DFT results

With r2SCAN, we obtain for substitutional cadmium on the aluminum site (CdAl) (site 3 of 3) in FeCo6Al5 [C2/m, monoclinic] (1 in 15) a lattice constant a of 4.026 Å, a lattice constant b of 12.11 Å, a lattice constant c of 5.676 Å, a mean distance from the doped site to its 8 nearest neighbours of 2.545 Å and a change in volume per atom of 1.801 %.
With PBEsol, we obtain for a (101) thin film of lanthanum oxybromide (about 14 Å thick, with Sb for the outermost La) an electron affinity of 3.2 eV.